Simulation summary

crystal & symmetry & functional & result \\
\hline
Rb$_{2}$SiH$_{2}$F$_{4}$ & C2/m, #12 & r2SCAN & V$_{zz}$(H) 1.20 ×10²¹ V/m²; η$_{Q}$(H) 0.09; H quadrupolar coupling constant C$_{Q}$ (absolute value) 0.083 MHz; H NQR frequency ν$_{NQR}$ (highest line) 0.064 MHz; V$_{zz}$(F) 10.2 ×10²¹ V/m²; η$_{Q}$(F) 0.09 \\
La$_{6}$FeTe$_{2}$ & P$\bar{6}$2m, #189 & r2SCAN+rVV10 & La 5d orbital occupancy per atom 2.4; DOS-weighted average of E − E$_{F}$ over occupied La 5d states -1.51 eV; La 4f orbital occupancy per atom 0.1; DOS-weighted average of E − E$_{F}$ over occupied La 4f states -1.22 eV; Fe 3d orbital occupancy per atom 6.7; DOS-weighted average of E − E$_{F}$ over occupied Fe 3d states -2.31 eV \\
Ca3LaAu4 & Im-3m & r2SCAN & imaginary dielectric function ε$_{2}$ (interband only) at 3 eV 4.7; imaginary dielectric function ε$_{2}$ (interband only) at 5 eV 7.3 \\
HfTaCr4 & F-43m & r2SCAN & ε$_{1}$ at 633 nm 2.9; ε$_{2}$ at 633 nm 50 \\
Li4PdZrO6 & C2 & r2SCAN & Pd 4d orbital occupancy per atom 7.9; band center ε_4d − E$_{VBM}$ of occupied Pd states -3.61 eV; Zr 4d orbital occupancy per atom 1.8; band center ε_4d − E$_{VBM}$ of occupied Zr states -3.35 eV; O 2p orbital occupancy per atom 5.0; band center ε_2p − E$_{VBM}$ of occupied O states -2.28 eV \\
CsAlTe3 & P21/c & r2SCAN+rVV10 & ∂E$_{g}$/∂p -95.9 meV/GPa; theoretical volume deformation potential of the band gap a$_{V}$ 1.27 eV; theoretical derivative of the smallest direct gap with respect to ln V -0.14 eV; incompressibility K 13.3 GPa \\
BaSr$_{2}$Au$_{2}$ & P2$_{1}$/m, #11 & r2SCAN & avg. Bader vol. (Ba) 34.7 Å^3; avg. Bader vol. (Sr) 25.4 Å^3; avg. Bader vol. (Au) 47.8 Å^3 \\
Ca$_{2}$IrAl$_{3}$ & R$\bar{3}$m, #166 & r2SCAN & imaginary dielectric function ε$_{2}$ (interband only) at 3 eV 8.9; imaginary dielectric function ε$_{2}$ (interband only) at 5 eV 6.1 \\
SrPb$_{2}$Sn$_{3}$Te$_{6}$ & C2/m, #12 & r2SCAN+rVV10 & V$_{zz}$(Sr) -0.60 ×10²¹ V/m²; η$_{Q}$(Sr) 0.73; Sr quadrupolar coupling constant C$_{Q}$ (absolute value) 4.46 MHz; Sr NQR frequency ν$_{NQR}$ (highest line) 0.711 MHz; V$_{zz}$(Pb) -1.83 ×10²¹ V/m²; η$_{Q}$(Pb) 0.56 \\
ZrTi$_{6}$Pb$_{4}$ & R$\bar{3}$m, #166 & r2SCAN & ω$_{p}$ 1.42 eV; rms Fermi velocity ⟨v_F²⟩^(1/2) 1.69 ×10⁵ m/s; resistivity–mean free path product (ρλ) 44.7 ×10⁻¹⁶ Ω m²; lowest Drude plasma frequency 1.02 eV; ω$_{p}$,max 1.58 eV; ρλ product along the best axis 37.4 ×10⁻¹⁶ Ω m² \\
CsTl$_{2}$LaF$_{6}$ & R3, #146 & r2SCAN shifted to the HSE06 gap & refractive index n (λ → ∞) 1.65; high-frequency dielectric constant 2.71; index of refraction n for 589 nm light 1.67; long-wavelength refractive-index anisotropy 0.008; birefringence (λ = 589 nm) 0.010; Abbe coefficient 36 \\
Ni$_{8}$B$_{2}$As & C2/m, #12 & r2SCAN & spectral extent of optical hyperbolicity 0.00 eV; mean ε2 over 800–2500 nm (interband only, no Drude term) 45 \\
EuNi$_{2}$B$_{2}$C & I4/mmm, #139 & r2SCAN & wavelength of the dip in R(λ) 570 nm; R$_{min}$ at the reflectivity dip 49 % \\
Pd3AuSn & C2/c & r2SCAN & average Pd Bader charge -0.19 e; average Au Bader charge -0.29 e; average Sn Bader charge 0.86 e \\
SrPt$_{4}$Bi & F$\bar{4}$3m, #216 & r2SCAN & average Sr Bader charge 1.38 e; average Pt Bader charge -0.51 e; average Bi Bader charge 0.67 e \\
MgZr$_{2}$F$_{10}$ & C2/c, #15 & r2SCAN with spin–orbit coupling & spin splitting ΔE$_{VB}$ 0.00 meV; valence-band spin-splitting constant 0.00 eV Å; SOC-induced conduction-band spin splitting 0.00 meV; k-linear conduction-band spin-splitting coefficient 0.00 eV Å \\
Zr$_{5}$InBi$_{3}$ & P6$_{3}$/mcm, #193 & r2SCAN & lightness in the CIE L*a*b* color space 76; a* 4; b* 4; CIELAB chroma C* 6 \\
AgP$_{10}$ & P$\bar{1}$, #2 & r2SCAN+rVV10 & single-crystal elastic constant C11 47.6 GPa; single-crystal elastic constant C12 11.2 GPa; single-crystal elastic constant C13 6.5 GPa; single-crystal elastic constant C22 50.1 GPa; single-crystal elastic constant C23 29.0 GPa; single-crystal elastic constant C33 103 GPa \\
Ag$_{2}$CuFeF$_{7}$ & C2/c, #15 & r2SCAN+U & Ag 4d orbital occupancy per atom 9.9; band center ε_4d − E$_{VBM}$ of occupied Ag states -0.96 eV; Cu 3d orbital occupancy per atom 9.1; band center ε_3d − E$_{VBM}$ of occupied Cu states -3.82 eV; Fe 3d orbital occupancy per atom 5.5; band center ε_3d − E$_{VBM}$ of occupied Fe states -7.03 eV \\
Ni$_{3}$Cu$_{3}$Zn$_{2}$ & Pmmm, #47 & r2SCAN & ω$_{p}$ 5.21 eV; rms Fermi velocity ⟨v_F²⟩^(1/2) 5.55 ×10⁵ m/s; resistivity–mean free path product (ρλ) 10.6 ×10⁻¹⁶ Ω m²; lowest Drude plasma frequency 4.60 eV; ω$_{p}$,max 5.60 eV; ρλ product along the best axis 9.61 ×10⁻¹⁶ Ω m² \\
Ba$_{2}$Ca$_{3}$Zn$_{2}$ & Cmmm, #65 & r2SCAN & ω$_{p}$ 3.04 eV; rms Fermi velocity ⟨v_F²⟩^(1/2) 3.59 ×10⁵ m/s; resistivity–mean free path product (ρλ) 20.9 ×10⁻¹⁶ Ω m²; lowest Drude plasma frequency 2.76 eV; ω$_{p}$,max 3.21 eV; ρλ product along the best axis 17.3 ×10⁻¹⁶ Ω m² \\
Ca$_{2}$Ni$_{3}$Ga$_{4}$ & Fmmm, #69 & r2SCAN & volume-normalized absorption cross section of a small nanosphere in water (400–700 nm) 19 μm²/μm³; volume-normalized absorption cross section of a small nanosphere in water (700–1350 nm) 4.0 μm²/μm³ \\
La$_{5}$Ni$_{2}$Al & I4/mcm, #140 & r2SCAN & ΔE$_{f}$ -0.24 eV/atom \\
ZrNi$_{5}$Si$_{2}$ & Immm, #71 & r2SCAN & Zr 4d PDOS at E$_{F}$ (states/eV/Zr atom) 0.67; Ni 3d PDOS at E$_{F}$ (states/eV/Ni atom) 0.68; Si 3p PDOS at E$_{F}$ (states/eV/Si atom) 0.29 \\